r²SCAN gives CsK2O7RbV2 [C2/m, no. 12] a mean atomic volume of 19.4 Å^3/atom.
r2SCAN+rVV10 gives C8H24Cu5N34 [P-1, no. 2] a mean atomic volume of 10.0 Å^3/atom.
r²SCAN gives CsKORb6 [P1, no. 1] a mean atomic volume of 72.8 Å^3/atom.
r²SCAN gives Al3Ca2Cu7 [P2/m, no. 10] a mean atomic volume of 15.7 Å^3/atom.
r²SCAN gives CaMgAu [P-62m] a mean atomic volume of 23.5 Å^3/atom.
r2SCAN+rVV10 predicts that Cl5InPbRb2 [Cmc21, no. 36] has a mean atomic volume of 31.7 Å^3/atom.
r2SCAN+rVV10 predicts that Ba2GeSbSe5 [Cmc21, no. 36] has a mean atomic volume of 29.5 Å^3/atom.
r²SCAN gives CaNa4Se6Si2 [C2, no. 5] a mean atomic volume of 24.8 Å^3/atom.
r2SCAN+U predicts that F5Fe3O [C2/m, no. 12] has a mean atomic volume of 11.8 Å^3/atom.
r²SCAN predicts that F7HfRbYb [Cmcm, no. 63] has a mean atomic volume of 16.6 Å^3/atom.
r²SCAN gives NiPSc2 [P21/m, no. 11] a mean atomic volume of 16.8 Å^3/atom.
r²SCAN predicts that Co7Nb [Fm-3m, no. 225] has a mean atomic volume of 11.5 Å^3/atom.